| crystal | space group | method | hole effective mass (harmonic mean over directions) [m_e] | formation energy referenced to the P-3m1 phases of BeSe and BeS [meV atom⁻¹] |
|---|---|---|---|---|
| Be6SeS5 | P31m | LDA | 0.732 | 2.603 |